{"compound": "amorphous In-Ga-Zn oxide (In:Ga:Zn = 1:3:6)", "system": "O atom (neighbours Ga at 1.81 Å (which has 3 O), Zn at 1.87 Å (4 O), Zn at 1.91 Å (4 O); 2.89 Å from the defect) at an O vacancy (charge +1; the missing O was bonded to 2 Ga and 2 Zn; nearest metals Ga at 1.8 Å, Zn at 2.2 Å, Zn at 2.4 Å, Ga at 3.0 Å and Zn at 3.1 Å)", "method": "r²SCAN", "remark": "not checked against measurements; a learned potential made the glass; it may ionize in a larger cell; this form is never the stable one in HSE06", "Fermi contact coupling A_iso of ¹⁷O [MHz]": -70.9, "¹⁷O hyperfine coupling Axx (smallest-magnitude principal value) [MHz]": -62.6, "intermediate-magnitude principal value of the ¹⁷O hyperfine tensor [MHz]": -63.2, "largest-magnitude principal value of the ¹⁷O hyperfine tensor [MHz]": -87.0}
{"compound": "Ga-Zn-O in the amorphous phase (Ga:Zn at. ratio 1:1)", "system": "O atom (neighbours Ga at 1.90 Å (which has 4 O), Zn at 1.99 Å (4 O), Zn at 2.00 Å (4 O), Zn at 2.04 Å (3 O); 3.24 Å from the defect) at an O vacancy holding one H (charge 0; as H on metal; the missing O was bonded to 1 Ga and 2 Zn; nearest metals Ga at 1.6 Å, Zn at 1.7 Å, Zn at 2.3 Å, Ga at 3.2 Å and Ga at 3.4 Å)", "method": "LAK on r2SCAN geometries", "remark": "not checked against measurements; a learned potential made the glass; this form is never the stable one in HSE06", "Fermi contact coupling A_iso of ¹⁷O [MHz]": -30.3, "¹⁷O hyperfine coupling Axx (smallest-magnitude principal value) [MHz]": -22.2, "intermediate-magnitude principal value of the ¹⁷O hyperfine tensor [MHz]": -22.4, "largest-magnitude principal value of the ¹⁷O hyperfine tensor [MHz]": -46.4}
{"compound": "In-Ga-O in the amorphous phase (In:Ga at. ratio 2:1)", "system": "O atom (neighbours In at 2.07 Å (which has 6 O), In at 2.20 Å (6 O), In at 2.24 Å (6 O), In at 2.42 Å (5 O); 2.53 Å from the defect) at an O vacancy (charge +1; the missing O was bonded to 2 In and 1 Ga; nearest metals Ga at 1.9 Å, In at 2.0 Å, In at 2.7 Å, In at 3.3 Å and In at 3.5 Å)", "method": "LAK on r2SCAN geometries", "remark": "not checked against measurements; a learned potential made the glass; it may ionize in a larger cell; this form is never the stable one in HSE06", "Fermi contact coupling A_iso of ¹⁷O [MHz]": -58.0, "¹⁷O hyperfine coupling Axx (smallest-magnitude principal value) [MHz]": -49.2, "intermediate-magnitude principal value of the ¹⁷O hyperfine tensor [MHz]": -49.6, "largest-magnitude principal value of the ¹⁷O hyperfine tensor [MHz]": -75.2}
{"compound": "a-InGaZnO4 (cooling rate 270 K/ps)", "system": "O atom (neighbours Ga at 1.92 Å (which has 6 O), In at 2.05 Å (5 O), Zn at 2.10 Å (5 O), In at 2.34 Å (5 O); 3.54 Å from the defect) at an O vacancy (charge +1; the missing O was bonded to 3 In and 1 Ga; nearest metals In at 2.1 Å, In at 2.3 Å, Ga at 2.7 Å, In at 2.8 Å and In at 3.6 Å)", "method": "HSE06 on r2SCAN geometries", "remark": "not checked against measurements; a learned potential made the glass; it may ionize in a larger cell; this form is never the stable one in HSE06", "Fermi contact coupling A_iso of ¹⁷O [MHz]": -50.1, "¹⁷O hyperfine coupling Axx (smallest-magnitude principal value) [MHz]": -42.0, "intermediate-magnitude principal value of the ¹⁷O hyperfine tensor [MHz]": -42.2, "largest-magnitude principal value of the ¹⁷O hyperfine tensor [MHz]": -66.0}
{"compound": "In-Zn-O in the amorphous phase (In:Zn at. ratio 1:2)", "system": "O atom (neighbours Zn at 1.96 Å (which has 4 O), Zn at 1.97 Å (4 O), Zn at 2.01 Å (4 O), Zn at 2.02 Å (4 O); 2.6 Å from the defect) at interstitial H (charge 0; as H on metal; nearest metals Zn at 1.7 Å, In at 2.4 Å, Zn at 2.8 Å, In at 2.9 Å and Zn at 3.1 Å)", "method": "HSE06 on r2SCAN geometries", "remark": "a learned potential made the glass; the structure isn't a minimum in HSE06; this form is never the stable one in HSE06", "Fermi contact coupling A_iso of ¹⁷O [MHz]": -23.6, "¹⁷O hyperfine coupling Axx (smallest-magnitude principal value) [MHz]": -7.3, "intermediate-magnitude principal value of the ¹⁷O hyperfine tensor [MHz]": -7.4, "largest-magnitude principal value of the ¹⁷O hyperfine tensor [MHz]": -56.2}
{"compound": "In-Zn-O in the amorphous phase (In:Zn at. ratio 2:1)", "system": "O atom (neighbours Zn at 1.93 Å (which has 4 O), Zn at 2.00 Å (4 O), Zn at 2.02 Å (4 O), In at 2.33 Å (6 O); 3.11 Å from the defect) at an O vacancy (charge +1; the missing O was bonded to 2 In and 2 Zn; nearest metals In at 1.8 Å, Zn at 2.3 Å, Zn at 2.6 Å, In at 2.6 Å and Zn at 3.3 Å)", "method": "r²SCAN", "remark": "not checked against measurements; a learned potential made the glass; it may ionize in a larger cell; this form is never the stable one in HSE06", "Fermi contact coupling A_iso of ¹⁷O [MHz]": -52.7, "¹⁷O hyperfine coupling Axx (smallest-magnitude principal value) [MHz]": -35.6, "intermediate-magnitude principal value of the ¹⁷O hyperfine tensor [MHz]": -35.9, "largest-magnitude principal value of the ¹⁷O hyperfine tensor [MHz]": -86.5}
{"compound": "a-InGaZnO (In:Ga:Zn = 2:1:1)", "system": "O atom (neighbours Ga at 1.88 Å (which has 3 O), Zn at 2.06 Å (4 O), Zn at 2.09 Å (4 O), In at 2.30 Å (5 O); 2.35 Å from the defect) at an O vacancy (charge +1; the missing O was bonded to 1 In, 1 Ga and 1 Zn; nearest metals Ga at 1.7 Å, In at 1.9 Å, Zn at 2.0 Å, Ga at 3.2 Å and Zn at 3.5 Å)", "method": "r²SCAN", "remark": "not checked against measurements; a learned potential made the glass; this form is never the stable one in HSE06", "Fermi contact coupling A_iso of ¹⁷O [MHz]": -66.0, "¹⁷O hyperfine coupling Axx (smallest-magnitude principal value) [MHz]": -52.9, "intermediate-magnitude principal value of the ¹⁷O hyperfine tensor [MHz]": -53.0, "largest-magnitude principal value of the ¹⁷O hyperfine tensor [MHz]": -92.0}
{"compound": "amorphous In-Ga-Zn oxide (In:Ga:Zn = 1:3:2)", "system": "O atom (neighbours Ga at 1.79 Å (which has 3 O), Ga at 1.99 Å (5 O), In at 2.14 Å (5 O); 2.1 Å from the defect) at an O vacancy (charge +1; the missing O was bonded to 2 Ga and 1 Zn; nearest metals Zn at 2.0 Å, Ga at 2.3 Å, Ga at 2.4 Å, Ga at 3.0 Å and In at 3.4 Å)", "method": "HSE06 on r2SCAN geometries", "remark": "not checked against measurements; a learned potential made the glass; this form is never the stable one in HSE06", "Fermi contact coupling A_iso of ¹⁷O [MHz]": -70.0, "¹⁷O hyperfine coupling Axx (smallest-magnitude principal value) [MHz]": -57.0, "intermediate-magnitude principal value of the ¹⁷O hyperfine tensor [MHz]": -58.0, "largest-magnitude principal value of the ¹⁷O hyperfine tensor [MHz]": -97.0}
{"compound": "In-Zn-O in the amorphous phase (In:Zn at. ratio 1:5)", "system": "O atom (neighbours In at 2.12 Å (which has 4 O), In at 2.13 Å (6 O), In at 2.15 Å (5 O); 2.91 Å from the defect) at an O vacancy (charge +1; the missing O was bonded to 1 In and 3 Zn; nearest metals Zn at 2.0 Å, In at 2.0 Å, Zn at 2.3 Å, Zn at 2.4 Å and Zn at 3.6 Å)", "method": "HSE06 on r2SCAN geometries", "remark": "not checked against measurements; a learned potential made the glass; this form is never the stable one in HSE06", "Fermi contact coupling A_iso of ¹⁷O [MHz]": -42.8, "¹⁷O hyperfine coupling Axx (smallest-magnitude principal value) [MHz]": -28.8, "intermediate-magnitude principal value of the ¹⁷O hyperfine tensor [MHz]": -29.3, "largest-magnitude principal value of the ¹⁷O hyperfine tensor [MHz]": -70.2}
{"compound": "In-Ga-O in the amorphous phase (In:Ga at. ratio 3:1)", "system": "O atom (neighbours In at 2.08 Å (which has 4 O), In at 2.09 Å (4 O), In at 2.18 Å (6 O); 2.89 Å from the defect) at an O vacancy holding one H (charge 0; as H on metal; the missing O was bonded to 2 In and 1 Ga; nearest metals In at 2.0 Å, In at 2.1 Å, In at 3.4 Å, In at 3.5 Å and In at 3.7 Å)", "method": "LAK on r2SCAN geometries", "remark": "not checked against measurements; a learned potential made the glass; this form is never the stable one in HSE06", "Fermi contact coupling A_iso of ¹⁷O [MHz]": -102, "¹⁷O hyperfine coupling Axx (smallest-magnitude principal value) [MHz]": -79.0, "intermediate-magnitude principal value of the ¹⁷O hyperfine tensor [MHz]": -80.0, "largest-magnitude principal value of the ¹⁷O hyperfine tensor [MHz]": -149}
{"compound": "a-InGaZnO (In:Ga:Zn = 1:2:1)", "system": "O atom (neighbours Ga at 1.82 Å (which has 3 O), Zn at 1.89 Å (5 O), Zn at 1.93 Å (4 O); 2.41 Å from the defect) at an O vacancy (charge +1; the missing O was bonded to 1 In, 2 Ga and 1 Zn; nearest metals Ga at 1.8 Å, In at 1.9 Å, Ga at 2.1 Å, Zn at 2.5 Å and Zn at 3.5 Å)", "method": "r²SCAN", "remark": "not checked against measurements; a learned potential made the glass; this form is never the stable one in HSE06", "Fermi contact coupling A_iso of ¹⁷O [MHz]": -34.3, "¹⁷O hyperfine coupling Axx (smallest-magnitude principal value) [MHz]": -23.3, "intermediate-magnitude principal value of the ¹⁷O hyperfine tensor [MHz]": -23.7, "largest-magnitude principal value of the ¹⁷O hyperfine tensor [MHz]": -55.9}
{"compound": "In-Ga-O in the amorphous phase (In:Ga at. ratio 1:5)", "system": "O atom (neighbours Ga at 1.88 Å (which has 4 O), Ga at 1.95 Å (6 O), In at 2.08 Å (5 O); H at 2.21 Å; 2.21 Å from the defect) at an O vacancy holding two H (charge +1; as two H on metals; the missing O was bonded to 1 In and 3 Ga; nearest metals Ga at 2.1 Å, Ga at 2.3 Å, In at 2.3 Å, Ga at 2.9 Å and In at 3.6 Å)", "method": "HSE06 on r2SCAN geometries", "remark": "a learned potential made the glass; the structure isn't a minimum in HSE06; this form is never the stable one in HSE06", "Fermi contact coupling A_iso of ¹⁷O [MHz]": -25.4, "¹⁷O hyperfine coupling Axx (smallest-magnitude principal value) [MHz]": -9.7, "intermediate-magnitude principal value of the ¹⁷O hyperfine tensor [MHz]": -10.2, "largest-magnitude principal value of the ¹⁷O hyperfine tensor [MHz]": -56.4}
{"compound": "amorphous Ga-Zn oxide (Ga:Zn = 5:1)", "system": "O atom (neighbours Ga at 1.86 Å (which has 3 O), Ga at 1.88 Å (4 O), Zn at 1.97 Å (4 O); 2.98 Å from the defect) at an O vacancy (charge +1; the missing O was bonded to 2 Ga and 1 Zn; nearest metals Ga at 1.5 Å, Zn at 2.3 Å, Ga at 2.4 Å, Ga at 3.0 Å and Zn at 3.5 Å)", "method": "LAK on r2SCAN geometries", "remark": "not checked against measurements; a learned potential made the glass; this form is never the stable one in HSE06", "Fermi contact coupling A_iso of ¹⁷O [MHz]": -57.2, "¹⁷O hyperfine coupling Axx (smallest-magnitude principal value) [MHz]": -49.0, "intermediate-magnitude principal value of the ¹⁷O hyperfine tensor [MHz]": -49.3, "largest-magnitude principal value of the ¹⁷O hyperfine tensor [MHz]": -73.3}
{"compound": "In-Ga-O in the amorphous phase (In:Ga at. ratio 1:1)", "system": "O atom (neighbours Ga at 1.87 Å (which has 3 O), Ga at 1.88 Å (4 O), In at 2.21 Å (6 O); 2.9 Å from the defect) at an O vacancy (charge +1; the missing O was bonded to 3 In and 1 Ga; nearest metals Ga at 1.8 Å, In at 2.3 Å, In at 2.6 Å, In at 2.7 Å and Ga at 3.6 Å)", "method": "r²SCAN", "remark": "not checked against measurements; a learned potential made the glass; this form is never the stable one in HSE06", "Fermi contact coupling A_iso of ¹⁷O [MHz]": -62.2, "¹⁷O hyperfine coupling Axx (smallest-magnitude principal value) [MHz]": -50.7, "intermediate-magnitude principal value of the ¹⁷O hyperfine tensor [MHz]": -51.0, "largest-magnitude principal value of the ¹⁷O hyperfine tensor [MHz]": -84.9}
{"compound": "amorphous In-Ga-Zn oxide (In:Ga:Zn = 1:1:4)", "system": "O atom (neighbours Ga at 1.85 Å (which has 4 O), Ga at 1.85 Å (3 O), Zn at 1.98 Å (5 O); 3.0 Å from the defect) at an O vacancy (charge +1; the missing O was bonded to 1 Ga and 2 Zn; nearest metals Ga at 1.8 Å, Zn at 2.0 Å, Zn at 2.3 Å, Zn at 3.1 Å and Zn at 3.1 Å)", "method": "r²SCAN", "remark": "not checked against measurements; a learned potential made the glass; this form is never the stable one in HSE06", "Fermi contact coupling A_iso of ¹⁷O [MHz]": -46.6, "¹⁷O hyperfine coupling Axx (smallest-magnitude principal value) [MHz]": -37.4, "intermediate-magnitude principal value of the ¹⁷O hyperfine tensor [MHz]": -37.6, "largest-magnitude principal value of the ¹⁷O hyperfine tensor [MHz]": -64.9}
{"compound": "Ga-Zn-O in the amorphous phase (Ga:Zn at. ratio 2:1)", "system": "O atom (neighbours Ga at 1.89 Å (which has 4 O), Ga at 1.90 Å (3 O), Ga at 2.05 Å (6 O), Ga at 2.34 Å (5 O); 3.51 Å from the defect) at an O vacancy holding one H (charge 0; as H on metal; the missing O was bonded to 3 Ga; nearest metals Ga at 1.6 Å, Ga at 2.1 Å, Ga at 2.1 Å, Zn at 3.4 Å and Ga at 3.5 Å)", "method": "HSE06 on r2SCAN geometries", "remark": "not checked against measurements; a learned potential made the glass; this form is never the stable one in HSE06", "Fermi contact coupling A_iso of ¹⁷O [MHz]": -38.8, "¹⁷O hyperfine coupling Axx (smallest-magnitude principal value) [MHz]": -30.2, "intermediate-magnitude principal value of the ¹⁷O hyperfine tensor [MHz]": -30.4, "largest-magnitude principal value of the ¹⁷O hyperfine tensor [MHz]": -55.7}
{"compound": "a-InGaZnO (In:Ga:Zn = 1:1:2)", "system": "O atom (neighbours Ga at 1.82 Å (which has 4 O), Zn at 1.89 Å (4 O), Zn at 1.92 Å (3 O); 2.69 Å from the defect) at interstitial H (charge 0; as H on metal; nearest metals Zn at 1.6 Å, Zn at 2.1 Å, Zn at 2.8 Å, Zn at 3.2 Å and In at 3.3 Å)", "method": "r²SCAN", "remark": "a learned potential made the glass; the structure isn't a minimum in HSE06; this form is never the stable one in HSE06", "Fermi contact coupling A_iso of ¹⁷O [MHz]": -45.8, "¹⁷O hyperfine coupling Axx (smallest-magnitude principal value) [MHz]": -32.9, "intermediate-magnitude principal value of the ¹⁷O hyperfine tensor [MHz]": -33.0, "largest-magnitude principal value of the ¹⁷O hyperfine tensor [MHz]": -71.3}
{"compound": "amorphous In-Ga-Zn oxide (In:Ga:Zn = 1:4:1)", "system": "O atom (neighbours Ga at 1.82 Å (which has 3 O), Zn at 1.94 Å (4 O), In at 2.14 Å (6 O); 2.84 Å from the defect) at an O vacancy (charge +1; the missing O was bonded to 3 Ga; nearest metals Ga at 1.7 Å, Ga at 2.0 Å, Ga at 2.1 Å, Ga at 2.8 Å and Ga at 3.4 Å)", "method": "r²SCAN", "remark": "not checked against measurements; a learned potential made the glass; this form is never the stable one in HSE06", "Fermi contact coupling A_iso of ¹⁷O [MHz]": -52.7, "¹⁷O hyperfine coupling Axx (smallest-magnitude principal value) [MHz]": -42.2, "intermediate-magnitude principal value of the ¹⁷O hyperfine tensor [MHz]": -42.7, "largest-magnitude principal value of the ¹⁷O hyperfine tensor [MHz]": -73.2}
{"compound": "Ga2O3 in the amorphous phase", "system": "O atom (neighbours Ga at 1.82 Å (which has 3 O), Ga at 1.87 Å (4 O), Ga at 1.99 Å (5 O); 3.69 Å from the defect) at interstitial H (charge 0; as a hydroxyl; nearest metals Ga at 2.2 Å, Ga at 2.6 Å, Ga at 2.7 Å, Ga at 2.7 Å and Ga at 2.7 Å)", "method": "r²SCAN", "remark": "not checked against measurements; a learned potential made the glass; this form is never the stable one in HSE06", "Fermi contact coupling A_iso of ¹⁷O [MHz]": -65.8, "¹⁷O hyperfine coupling Axx (smallest-magnitude principal value) [MHz]": -54.8, "intermediate-magnitude principal value of the ¹⁷O hyperfine tensor [MHz]": -55.2, "largest-magnitude principal value of the ¹⁷O hyperfine tensor [MHz]": -87.3}
{"compound": "a-InGaZnO (In:Ga:Zn = 5:1:6)", "system": "O atom (neighbours Zn at 1.95 Å (which has 4 O), In at 2.14 Å (5 O), In at 2.14 Å (4 O); 2.79 Å from the defect) at an O vacancy holding one H (charge 0; as H on metal; the missing O was bonded to 3 In and 1 Zn; nearest metals Zn at 1.9 Å, In at 2.5 Å, Zn at 2.6 Å, In at 2.6 Å and In at 2.8 Å)", "method": "HSE06 on r2SCAN geometries", "remark": "not checked against measurements; a learned potential made the glass; the structure isn't a minimum in HSE06; it may ionize in a larger cell; this form is never the stable one in HSE06", "Fermi contact coupling A_iso of ¹⁷O [MHz]": -57.1, "¹⁷O hyperfine coupling Axx (smallest-magnitude principal value) [MHz]": -42.4, "intermediate-magnitude principal value of the ¹⁷O hyperfine tensor [MHz]": -42.7, "largest-magnitude principal value of the ¹⁷O hyperfine tensor [MHz]": -86.4}
{"compound": "a-InGaZnO (In:Ga:Zn = 4:1:1)", "system": "O atom (neighbours Zn at 2.08 Å (which has 4 O), In at 2.11 Å (6 O), In at 2.16 Å (5 O), Zn at 2.38 Å (5 O); 2.33 Å from the defect) at interstitial H (charge 0; as H on metal; nearest metals Zn at 1.7 Å, In at 2.5 Å, In at 2.7 Å, Zn at 2.9 Å and In at 3.1 Å)", "method": "HSE06 on r2SCAN geometries", "remark": "a learned potential made the glass; the structure isn't a minimum in HSE06; this form is never the stable one in HSE06", "Fermi contact coupling A_iso of ¹⁷O [MHz]": -40.0, "¹⁷O hyperfine coupling Axx (smallest-magnitude principal value) [MHz]": -13.0, "intermediate-magnitude principal value of the ¹⁷O hyperfine tensor [MHz]": -13.0, "largest-magnitude principal value of the ¹⁷O hyperfine tensor [MHz]": -96.0}
{"compound": "Ga-Zn-O in the amorphous phase (Ga:Zn at. ratio 1:2)", "system": "O atom (neighbours Ga at 1.87 Å (which has 3 O), Zn at 1.94 Å (5 O), Zn at 2.02 Å (4 O), Zn at 2.32 Å (4 O); 2.11 Å from the defect) at an O vacancy holding one H (charge 0; as H on metal; the missing O was bonded to 1 Ga and 2 Zn; nearest metals Zn at 1.4 Å, Zn at 2.0 Å, Ga at 2.6 Å, Ga at 3.2 Å and Zn at 3.5 Å)", "method": "HSE06 on r2SCAN geometries", "remark": "not checked against measurements; a learned potential made the glass; this form is never the stable one in HSE06", "Fermi contact coupling A_iso of ¹⁷O [MHz]": -24.9, "¹⁷O hyperfine coupling Axx (smallest-magnitude principal value) [MHz]": -11.6, "intermediate-magnitude principal value of the ¹⁷O hyperfine tensor [MHz]": -12.0, "largest-magnitude principal value of the ¹⁷O hyperfine tensor [MHz]": -51.1}
{"compound": "a-InGaZnO (In:Ga:Zn = 2:3:1)", "system": "O atom (neighbours Ga at 1.85 Å (which has 4 O), Ga at 1.88 Å (3 O), In at 2.12 Å (5 O); 3.18 Å from the defect) at an O vacancy (charge +1; the missing O was bonded to 2 Ga and 1 Zn; nearest metals Ga at 1.8 Å, Zn at 2.1 Å, Ga at 2.2 Å, Zn at 2.8 Å and Ga at 3.2 Å)", "method": "HSE06 on r2SCAN geometries", "remark": "not checked against measurements; a learned potential made the glass; it may ionize in a larger cell; this form is never the stable one in HSE06", "Fermi contact coupling A_iso of ¹⁷O [MHz]": -94.0, "¹⁷O hyperfine coupling Axx (smallest-magnitude principal value) [MHz]": -86.0, "intermediate-magnitude principal value of the ¹⁷O hyperfine tensor [MHz]": -87.0, "largest-magnitude principal value of the ¹⁷O hyperfine tensor [MHz]": -111}
{"compound": "In-Zn-O in the amorphous phase (In:Zn at. ratio 1:3)", "system": "O atom (neighbours Zn at 1.95 Å (which has 4 O), Zn at 1.99 Å (5 O), Zn at 2.05 Å (4 O), In at 2.31 Å (5 O); H at 2.22 Å; 2.22 Å from the defect) at interstitial H (charge 0; as H on metal; nearest metals Zn at 1.8 Å, Zn at 2.0 Å, In at 2.3 Å, In at 3.0 Å and Zn at 3.1 Å)", "method": "r²SCAN", "remark": "a learned potential made the glass; the structure isn't a minimum in HSE06; this form is never the stable one in HSE06", "Fermi contact coupling A_iso of ¹⁷O [MHz]": -45.0, "¹⁷O hyperfine coupling Axx (smallest-magnitude principal value) [MHz]": -18.0, "intermediate-magnitude principal value of the ¹⁷O hyperfine tensor [MHz]": -19.0, "largest-magnitude principal value of the ¹⁷O hyperfine tensor [MHz]": -97.0}